At the HSE06-D3(BJ)//r2SCAN+rVV10 level, the reaction O-H* + O-Mn(EtCp)* → (O)2Mn* + EtCpH (later ligand exchange; following O-H* + Mn(EtCp)2 → O-Mn(EtCp)* + EtCpH; the grafted Mn is bonded to one O and one OH of the surface) on OH-terminated amorphous SiO2 (4.1 OH/nm²) (1.45 nm² supercell) (remark: not checked against measurements; one patch of a glass that a learned potential made; the reference surface isn't in its lowest form) shows a product desorption energy of 1.29 eV.